IrPt10Rh [I4/mmm], (001) in-plane biaxial strain of +1.5% by r²SCAN+rVV10+SOC => mean density of states in a window of roughly ±0.4 eV centred on E_F 1.359 states/eV per atom